rev-vdW-DF2 predicts that NH3 on Ru(10-15) in the presence of preadsorbed acac (1.8 ligands/nm²) (1.69 nm² cell, acac: acetylacetonate) (remark: this method missed its lab check on clean surfaces; the clean surface's cell may differ in width) has a coverage-induced change in adsorption energy from the clean surface (positive if weaker) of -0.34 eV.